* LaB2N3(10-13) surface [P63/mcm]: r²SCAN+rVV10 (remark: may be polar) surface energy σ 1.79 J/m²